DFT results

We ran r²SCAN on Ni3PtBe4 (space group Im-3m) and found that its enthalpy of formation is -0.53 eV atom⁻¹.
We ran r2SCAN+rVV10 on Ca3PbN (space group Pnma) and found that its enthalpy of formation is -0.93 eV atom⁻¹.
When LaNiO3 (space group R-3c) is calculated with PBEsol, the enthalpy of formation is -2.25 eV atom⁻¹.
We ran r²SCAN on Na2PdTeSe (space group Cmc21) and found that its enthalpy of formation is -0.87 eV atom⁻¹.
When Ag2SrGeS4 (space group I222) is calculated with r²SCAN, the enthalpy of formation is -0.89 eV atom⁻¹.
We ran r2SCAN+rVV10 on CsBiO2 (space group Pma2) and found that its enthalpy of formation is -1.43 eV atom⁻¹.
We ran r²SCAN on CaIrB (space group Cmce) and found that its enthalpy of formation is -0.64 eV atom⁻¹.
We ran PBEsol on elpasolite Cs2NaBiBr6 and found that its enthalpy of formation is -1.36 eV atom⁻¹.
When NaLiPo (space group P4/nmm) is calculated with r2SCAN+rVV10, the enthalpy of formation is -1.00 eV atom⁻¹.
When Li2IrN (space group P6/mmm) is calculated with r²SCAN, the enthalpy of formation is -0.28 eV atom⁻¹.
We ran HSE06 on InAlTeO6 (space group P312) and found that its enthalpy of formation is -1.80 eV atom⁻¹.
We ran r2SCAN+rVV10 on SrLaHg2As3 (space group P21/m) and found that its enthalpy of formation is -0.88 eV atom⁻¹.
We ran r2SCAN+rVV10 on Ti2AsPo2 (space group R-3m) and found that its enthalpy of formation is -0.78 eV atom⁻¹.
We ran r²SCAN on ScPa3N6 (space group R-3) and found that its enthalpy of formation is -1.91 eV atom⁻¹.
When ZrVP (space group Pnma) is calculated with r²SCAN, the enthalpy of formation is -1.22 eV atom⁻¹.
We ran PBEsol on LiY2Si2 (space group P4/mbm) and found that its enthalpy of formation is -0.71 eV atom⁻¹.